DFT results

- V2Ga (space group I4/mmm): PBEsol (remark: without LO-TO splitting) highest-frequency Γ mode without LO–TO splitting 269 cm^-1
- Mg$_4$Pt$_2$InAl (space group P$\bar{6}$m2): PBEsol (remark: without LO-TO splitting) highest-frequency Γ mode without LO–TO splitting 309 cm^-1
- CsK$_2$InCl$_6$ (space group R3), +2% biaxial strain in the (0001) plane, other dimensions held: PBEsol (remark: without LO-TO splitting) highest-frequency Γ mode without LO–TO splitting 254 cm^-1
- LiCa$_2$SbO (space group P4/mmm): MACE-MPA-0 (machine-learned potential) (remark: without LO-TO splitting) highest-frequency Γ mode without LO–TO splitting 311 cm^-1
- K$_2$MgH$_3$F (space group Immm), +1% biaxial strain in the (001) plane: PBEsol (remark: without LO-TO splitting) highest-frequency Γ mode without LO–TO splitting 1174 cm^-1
- Sr$_2$MgAl (space group P4mm): PBEsol (remark: without LO-TO splitting) highest-frequency Γ mode without LO–TO splitting 203 cm^-1
- Rb2AuH5 (space group I4mm), on the lattice of Cs2AuH5: r2SCAN (remark: without LO-TO splitting) highest-frequency Γ mode without LO–TO splitting 2058 cm^-1
- BeCdSn$_2$Sb$_4$ (space group I$\bar{4}$): PBEsol (remark: without LO-TO splitting) highest-frequency Γ mode without LO–TO splitting 459 cm^-1
- Ca$_6$ZrSe$_8$ (space group Fm$\bar{3}$m), -2.25% biaxial strain in the (001) plane: HSE06 (remark: without LO-TO splitting) highest-frequency Γ mode without LO–TO splitting 275 cm^-1
- YNi$_3$Ga$_2$ (space group Cmmm): PET-OMat-S (machine-learned potential) (remark: without LO-TO splitting) highest-frequency Γ mode without LO–TO splitting 295 cm^-1
- Gd2BiO2 (space group I4/mmm), +1% uniaxial strain along [001], other dimensions held: r2SCAN (remark: without LO-TO splitting) highest-frequency Γ mode without LO–TO splitting 507 cm^-1
- gamma-molybdenum monocarbide (space group P$\bar{6}$m2), -2% biaxial strain in the (0001) plane: LDA (remark: without LO-TO splitting) highest-frequency Γ mode without LO–TO splitting 649 cm^-1
- trigonal VMoSSe₃ (space group P3m1, #156), in the unit cell of NbMoSSe₃: rVV10 (remark: without LO-TO splitting) highest-frequency Γ mode without LO–TO splitting 392 cm^-1
- Sr$_2$RuGaN (space group P4/mmm): SevenNet-l3i5 (machine-learned potential) (remark: without LO-TO splitting) highest-frequency Γ mode without LO–TO splitting 259 cm^-1
- Hf4Nb4AlIn (space group Cmmm): PET-OMat-S (machine-learned potential) (remark: without LO-TO splitting) highest-frequency Γ mode without LO–TO splitting 255 cm^-1
- HfRuIrSi$_2$ (space group I$\bar{4}$m2): MACE-MPA-0 (machine-learned potential) (remark: without LO-TO splitting) highest-frequency Γ mode without LO–TO splitting 513 cm^-1